r2SCAN with HSE06 band edges gives the hydrogen interstitial in orthorhombic BaMgO2 [Cmcm] a charge-state transition level (-1/+1) referenced to the VBM of 3.52 eV and a charge-state transition level (-1/+1) under the CBM of 1.16 eV.
r2SCAN on a learned potential's paths predicts that Ca(i) diffusion in cubic inverse perovskite Ca3GeO (ion charge: 2, path: the easiest) has a migration barrier of 0.26 eV.
r2SCAN+rVV10 with HSE06 band edges gives Zn vacancy in Sr2ZnBiP [P21/m] (in the growth that favours it most) a ΔHf (EF = E_VBM + Eg/2) of 1.14 eV.
DD-RSH-CAM gives an oxygen antisite on the selenium site in monoclinic Bi2O2Se (bismuth oxyselenide) [C2/c] a charge-state transition level (0/+2) referenced to the VBM of 0.91 eV and a charge-state transition level (0/+2) under the CBM of 0.74 eV.
r2SCAN gives trigonal SiC (carborundum) [P3m1] a heat of formation of -0.3 eV atom⁻¹. In the lab, SiC (phase not stated) shows a formation enthalpy of -0.343 eV/atom (298 K).
r2SCAN with HSE06 band edges gives Si vacancy in PtSiSb [Pbca] a number of unpaired electrons (q = 0) of 0.00 and a number of unpaired electrons (q = -1) of 1.
DD-RSH-CAM predicts that an oxygen substitutional on sulfur in alpha-dilanthanum trisulfide (Wyckoff position 4c at (0.01, 0.25, 0.39)) has a charge-state transition level (0/+1) referenced to the VBM of 0.36 eV and a charge-state transition level (0/+1) under the CBM of 1.55 eV.
DD-RSH-CAM predicts that interstitial Si in Ca5Si2N6 [C2/m] has a charge-state transition level (0/+1) referenced to the VBM of 2.43 eV, a charge-state transition level (0/+1) under the CBM of 1.93 eV, a charge-state transition level (-1/0) referenced to the VBM of 2.77 eV, a charge-state transition level (-1/0) under the CBM of 1.60 eV, a charge-state transition level (-2/-1) referenced to the VBM of 3.57 eV and a charge-state transition level (-2/-1) under the CBM of 0.79 eV.